## MoO2Br2(ads) → MoOBr2(ads) + O(ads) on hexagonal MoSi2(10-11) (Si termination)
harmonic transition-state theory on RPBE//rev-vdW-DF2 results
log10 k_fwd (s⁻¹) at 200 °C: 6.1
log10 k_fwd (s⁻¹) at 300 °C: 7.4
log10 k_fwd (s⁻¹) at 400 °C: 8.2
lg(k_rev/s⁻¹) at 300 °C, site-normalised, unit coverages: 2.5
log₁₀ of the surface reaction probability per collision from the gas phase at 300 °C: 0.0

## gaseous SnH3(OH), name: trihydrido(hydroxo)tin
r2SCAN-D4//ωB97X-D3(BJ) results
remark: not checked against measurements; the ion is at best metastable
adiabatic EA: 0.10 eV
vertical detachment energy of the anion: 1.38 eV

## Si(110) with a single hydrogen atom chemisorbed on each first-layer silicon atom, etch step (*Si)(*SiH)2SiH + H2(g) → (*Si)(*SiH)SiH2 + *SiH2 (H2 breaking the Si-Si chain bond), periodic slab with a lateral area of 1.25 nm²
transition-state theory on HSE06-D3(BJ)//r2SCAN+rVV10 with a ωB97M-V cluster correction results
remark: r2SCAN+rVV10 missed its lab check on barriers
log10 reaction rate (s⁻¹ per free site, from gas, 1 Torr, 25 °C): -47.8
log10 reaction rate (s⁻¹ per free site, from gas, 1 Torr, 250 °C): -25.4
log10 reaction rate (s⁻¹ per free site, from gas, 1 Torr, 600 °C): -13.5

## Ba1 O3 Ti1 (#99), tetragonal perovskite structure, in shear on (001) along [010], other stresses relaxed
r²SCAN results
remark: in r2SCAN the structure is unstable, or nearly so, even before it's strained
relative volume change at 1.4% shear strain: 0.4 %
relative volume change at 1.92% shear strain: 0.5 %
relative volume change at 2.4% shear strain: 0.6 %
relative volume change at 3.5% shear strain: 0.7 %
relative volume change at 7% shear strain: 1.6 %
relative volume change at 10.5% shear strain: 3.1 %

## an extra Tl atom in amorphous SiO2, Fermi level at mid-gap
r2SCAN+rVV10 on r2SCAN geometries results
remark: not checked against measurements; a learned potential made the glass
lowest-energy charge state: 1 e

## reaction Ir(acac)2* + O* → Ir(acac)* + CH3C(O)2CHC(CH3)O* on Ir(111), acac: acetylacetonate
optB88-vdW//rev-vdW-DF2 results
remark: the same calculation in rev-vdW-DF2 missed its lab check; the saddle is only one stage's, and another may be higher; a lower path, on which other bonds change too, may exist; a much lower path may exist; DFT didn't follow the whole path
ΔE‡ from the separately adsorbed reactants: 2.53 eV

## cubic BAs (#216), C–H complex (C_As–H_i), lowest-energy configuration for each charge state
r²SCAN results
remark: not checked against measurements
lowest principal elastic dipole moment at charge -1 and E_F = E_v (positive sign: defect expands the lattice): -13.6 eV
middle principal elastic dipole moment at charge -1, Fermi level at VBM (sign convention: positive expands the crystal): -13.6 eV
P_max(q = -1, E_F = E_VBM), largest eigenvalue of the elastic dipole tensor (positive = expansion): 8.3 eV

## gas-phase reaction WCl5 + cyclo[CH2SiH2CH2SiH2] → W(CH2SiH2CH2SiH2Cl)Cl4, second reactant: a molecular model of a carbosilane ring of two Si; surface modeled: a low-k organosilicate
PBE0-D3(BJ)//ωB97X-D3(BJ) (ωB97X-V for some structures) results
remark: not checked against measurements; strong spin-orbit coupling is left out
enthalpy of activation at 298 K (doublet pathway, from separated reactants): 63.8 kJ/mol

## W(CO)4⁻ formation through loss of neutral CO in DEA to gaseous W(CO)5
PBE0-D3(BJ)//ωB97X-D3(BJ) results
remark: not checked against measurements
E_th (thermochemical, 0 K): -0.01 eV

## clean (110)-oriented NiAl surface, surface Ni atom (bonded to 6 Al and 4 Ni, and to Zr of the adsorbate; 0.1 Å below the adsorbate-free surface's top heavy atom) beside intact adsorbed Zr(NMe2)4, 1.08 nm⁻² coverage
RPBE ΔSCF on r2SCAN+rVV10 geometries results
remark: its lab check passed, but had no case like this
binding energy of the Ni 2p3/2 photoemission line (zero at the Fermi level, calibrated using one measured line): 852.98 eV
XPS chemical shift of Ni 2p3/2 from the substrate component: 0.11 eV

## a-InGaZnO4 at a low density of 4.75 g/cm³, O atom (bonded to 2 In and 1 Ga; 3.26 Å from the defect) at an O vacancy (charge +2; the missing O was bonded to 3 In and 1 Ga; nearest metals In at 2.4 Å, In at 2.6 Å, Ga at 2.7 Å, In at 3.0 Å and Zn at 3.6 Å)
r²SCAN results
remark: such values missed their lab check; a learned potential made the glass; the structure isn't a minimum in HSE06; includes a lasting rearrangement of the glass
¹⁷O quadrupole coupling C_Q (eQV_zz/h): 5.68 MHz
asymmetry parameter η of the electric field gradient tensor: 0.09

## clean (0001) surface of ruthenium, tetrakis(ethylmethylamido)hafnium adsorbed on a full inhibitor layer of trimethoxy(propyl)silane (bound by Si(nPr)(OMe)3 → SiC6H15O3* + ½ H2; 1.9 per nm²), surface cell area 1.57 nm², p = 10 Pa
transition-state theory on optB88-vdW//r2SCAN+rVV10 results
remark: not checked against measurements; with estimated vibrations
log10 of the equilibrium fractional coverage by the intact molecule at 250 °C, ignoring reactions: -6.4

## silicon-rich amorphous SiN:H network in which H makes up 13% of the atoms (Si52N56H16 cell), reaction Si-N + H2O → Si-OH + H-N of one molecule with one Si-N bond, one representative 1.75 Å bond, attacked Si coordinated by 1 H and 3 N, leaving N by 3 Si at 108° and 125° to that bond
rev-vdW-DF2 on r2SCAN+rVV10 geometries results
remark: the same calculation in r2SCAN+rVV10 missed its lab check on reaction energies; the glass is a bond-switching model; the attacked bond doesn't fully break
ΔE_r with respect to the isolated gas molecule and the empty glass host (exothermic if < 0): 0.97 eV

## Si dangling bond with two Si and one O back bonds near the Si(001)/SiO2 interface, 1.2 Å into the Si from interface 1, total charge -1, reaction: Si-H → bare Si + H in a nearby bond
r²SCAN results
remark: one path at one site in one model; a carrier stays in the bands, so the reacting atoms have another charge; only H's modes are counted; the same calculation in HSE06 missed its lab check
ΔZPE of the forward barrier for H: -0.072 eV
ΔZPE of the forward barrier for D: -0.051 eV
zero-point vibrational energy correction to the reverse activation barrier, ordinary hydrogen (¹H): -0.049 eV
change in reverse barrier height due to zero-point energy, D case: -0.035 eV
ZPE correction to the reaction energy (H): -0.023 eV
reaction ZPE change, products minus reactants, with D: -0.017 eV

## pseudomorphic Pb on W(100)
rev-vdW-DF2 results
remark: the same calculation in r2SCAN+rVV10 missed its lab check on wetting; the program warned about an electronic state
binding energy per atom of the first monolayer relative to free atoms (positive = bound): 4.39 eV

## gaseous AsCl2(SMe), name: dichloro(methanethiolato)arsine
binary-encounter-Bethe (BEB) theory on Hartree-Fock orbitals with an ωB97M-V threshold results
remark: not checked against measurements
k_iz (Maxwellian, T_e = 2 eV): 4.1e-16 m³/s
k_iz (Maxwellian, T_e = 3 eV): 3.4e-15 m³/s
k_iz (Maxwellian, T_e = 5 eV): 2.3e-14 m³/s
k_iz (Maxwellian, T_e = 10 eV): 1.2e-13 m³/s

## the gas-phase ion-pair formation e⁻ + O2 → O⁺ + O⁻ + e⁻, parent molecule: oxygen
CCSD(T)//ωB97X-D3(BJ) results
remark: not checked against measurements
E_th (thermochemical, 0 K): 17.11 eV

## Ga2O3 (amorphous), Ga atom (with a share of the trapped electrons; neighbours O at 1.91, 1.95 and 2.01 Å; nearest metal Ga at 2.45 Å; 1.63 Å from the defect) at an O vacancy holding one H (charge -1; as H on metal; the missing O was bonded to 3 Ga; nearest metals Ga at 1.1 Å, Ga at 1.6 Å, Ga at 2.5 Å, Ga at 3.1 Å and Ga at 3.4 Å)
LAK on r2SCAN geometries results
remark: such values missed their lab check; a learned potential made the glass; metals trap two of the electrons, and in HSE06 such forms are almost never as stable as charge +1
⁷¹Ga quadrupolar coupling constant C_Q: -28.2 MHz
asymmetry parameter η of the electric field gradient tensor: 0.42

## SiCl(CH3)3(ads) on Co(0001)
detailed balance with unit sticking on optB88-vdW//rev-vdW-DF2 results
remark: the same calculation in rev-vdW-DF2 missed its lab check on binding energies
lg(k_des/s⁻¹) at T = 200 °C: 9.5
lg(k_des/s⁻¹) at T = 300 °C: 10.6
lg(k_des/s⁻¹) at T = 400 °C: 11.3

## gas-phase reaction HCl + SiH3OSiOSiH3 → SiHCl(OSiH3)2, second reactant: a molecular model of a twofold Si, which is a silylene; surface modeled: silica
ωB97X-D3(BJ) results
H–Cl distance in the product (broken bond): 2.90 Å
Mayer bond order of the broken H-Cl bond in the product: 0.00
length of the newly formed H–Si bond in the product: 1.47 Å
MBO(H–Si) for the new bond in the product: 0.97
length of the newly formed Si–Cl bond in the product: 2.06 Å
MBO(Si–Cl) for the new bond in the product: 1.12

## stack of HfO2 on Ga-terminated GaAs(001), interface 1, the upper cation-terminated (001) face of GaAs against HfO2
HISS results
remark: one small model of the interface; the same calculation in HSE06 missed its lab check
valence band discontinuity, E_v(GaAs) − E_v(amorphous HfO2): 2.60 eV
conduction band edge offset between GaAs and amorphous HfO2 (positive when the GaAs edge is lower): 2.13 eV

## AuCu3-type ScPd3
r2SCAN + Boltzmann transport results
remark: this method missed its lab check
phonon-limited electrical resistivity at 295 K: 11.1 μΩ cm
phonon-limited electrical resistivity at 373 K: 14.0 μΩ cm
phonon-limited electrical resistivity at 673 K: 23.4 μΩ cm

## dissociation step *AlH2(CH3) → *AlH2 + *CH3 on the Al-terminated (001) facet of theta-phase CuAl2
rev-vdW-DF2 results
remark: this method missed its lab check
E_a from the adsorbed reactant: 0.50 eV
transition-state energy referenced to the vapour-phase reactant: -1.39 eV

## aqueous conversion of [ZrF3(OH)(H2O)4] (dodecahedral, singlet) to [ZrF3(OH)(H2O)2] (octahedral, singlet), reaction balanced with liquid water
PBE0-D3(BJ)/SMD//B3LYP-D4 with no outer waters results
remark: not checked against measurements
ΔG⦵ at 25 °C: -40.2 kJ/mol

## W(OH)F4* dissociation into WF4* and OH* on W(110)
RPBE//rev-vdW-DF2 results
remark: this method puts whole depositions too far uphill
ΔE_rxn (species adsorbed separately): -0.46 eV

## amorphous SiO2 with an areal OH density of 4.1 groups/nm², reaction O-H* + SiH3(NSi2H6) → O-SiH2(NSi2H6)* + H2 (first ligand exchange), 1.45 nm² slab cell
ωB97M-V//r2SCAN+rVV10 results
remark: not checked against measurements; one patch of a glass that a learned potential made
reactant adsorption energy (negative if bound): -0.78 eV
reaction energy with both reactants and products at infinite separation: -1.37 eV
E_rxn at the most stable site found (separated products vs. separated reactants): -1.61 eV
ΔE_rxn from the separated reactants to the adsorbed products, prior to desorption: -1.43 eV
E_des (product): 0.06 eV

## gas-phase reaction ZrCpCl3 → ZrCl3 + Cp
ωB97M(2)//PBE0-D3(BJ) results
remark: not checked against measurements
298 K enthalpy of reaction: 425.6 kJ/mol

## gas-phase dissociative ionization e⁻ + SiF3(acac) → SiF2(acac) + F⁺ + 2 e⁻, acac: acetylacetonato
r2SCAN-D4//ωB97X-D3(BJ) results
remark: not checked against measurements
E_th (thermochemical, 0 K): 22.52 eV

## amorphous phase of Al3O3N, reaction Al-N + H2O → Al-OH + H-N of one molecule with one Al-N bond, lowest located in a site search for this bond type
r2SCAN+rVV10 results
remark: this method missed its lab check on reaction energies; a learned potential made the glass; the search is unsure in glasses with a metal; the attacked bond doesn't fully break
ΔE_r with respect to the isolated gas molecule and the empty glass host (exothermic if < 0): -1.28 eV

## STHs (O-O peroxide defect, q = +2) in a-Ga-Zn-O (Ga/Zn = 1/1), located within a few Å of an O atom contributing to the VBM, whose bonds to Zn were originally 1.89, 1.90 and 1.91 Å long
DD-PBE0 results
remark: a learned potential made the glass; not checked against measurements, and a related check on crystals missed; a single hole may be bound too weakly; one site in one model; a lower form of another sort isn't counted
correlation energy U including structural relaxation: -0.19 eV

## lutetium-doped tetragonal ZrO2 (space group P42/nmc) with Lu on 6.25% of its cation sites and compensating vacancies on 1.56% of its O sites, on a (111) polar-phase template at -2% epitaxial strain, in its own energetically favored orientation, one Zr30Lu2O63 quasirandom configuration
r²SCAN results
remark: not checked against measurements; the tetragonal cell is distorted, and is tetragonal only on average
calculated bandgap (counting any defect levels): 4.45 eV

## coincidence interface of Si-terminated CoSi2(111) with Al-terminated α-Al2O3(0001), near-coincidence 7:4 cell, rotated through 19.1°, Al2O3 layer under 4.5% and 4.5% in-plane strain
GGA-PBEsol results
remark: not checked against measurements; an idealized interface; the partner is strained, as a thick film wouldn't be
energy per unit area to cleave the CoSi2 just behind its interfacial layer: 3.37 J/m2